Simulation summary

WC predicts that N2 Nb1 Zr1 (space group P-3m1, #164) has a density of states within about 0.4 eV of the Fermi level of 0.413 states/eV per atom.
PBEsol predicts that Al1 Fe1 La2 O6 (space group P4/mmm, #123) has a net moment of 0.23 μB/atom.
PBE gives La2MnGa10 (space group I4/mmm) a volume of 19.9 Å³/atom.
optB88-vdW predicts that Ge3 Sn1 (space group P-4m2, #115) (+2% biaxial strain parallel to (100)) has a density of states within about 0.2 eV of the Fermi level of 0.098 states/eV per atom, an energy relative to the unstrained cell of 7.041 meV/atom and a mean in-plane stress, positive in tension of 1.973 GPa.
PBEsol predicts that an isolated sheet of Ge2 S5 Sc2 has a calculated band gap of 0.86 eV.
PBE predicts that In4As3Sb (space group Amm2) (-1.5% biaxial strain in the (001) plane) has an energy relative to the unstrained cell of 2.929 meV/atom and a mean in-plane stress, positive in tension of -1.022 GPa.
LDA gives Mo1 Re1 Se8 Sn2 (space group P3m1, #156) (lattice parameters set to MoReSn2S8 values) a density of states within about 0.4 eV of the Fermi level of 0.510 states/eV per atom.
PBEsol gives W2AlNi (space group Pmm2) (at 8 GPa) a lattice constant a of 2.693 Å, a lattice constant b of 4.332 Å, a lattice constant c of 4.673 Å, a density of 13.81 g/cm³, a mean distance to the nearest neighbour of 2.586 Å and a mean distance from the W site to its 12 nearest neighbours of 2.687 Å.
r2SCAN+D3(BJ) gives Cu1 I1 Te2 (space group P21/c, #14) (shear strain of +4.5% between the [001] and [010] directions) a mean distance to the nearest neighbour of 2.555 Å, a shortest distance from Cu to its first shell of neighbours of 2.535 Å and a longest distance from Cu to its first shell of neighbours of 2.651 Å.
PBEsol predicts that BaHfZn2 (space group P4/mmm) (+2% uniaxial strain along [110]) has a density of states within about 0.2 eV of the Fermi level of 0.657 states/eV per atom and a uniaxial stress, positive in tension of 1.718 GPa.
PBE predicts that Al1 In1 P1 Sb1 (space group Pmm2, #25) (-1% biaxial strain parallel to (001)) has an energy relative to the unstrained cell of 1.639 meV/atom and a mean in-plane stress, positive in tension of -0.850 GPa.
optB86b-vdW predicts that B1 In1 P2 (space group P-4m2, #115) has a density of states within about 0.2 eV of the Fermi level of 0.054 states/eV per atom.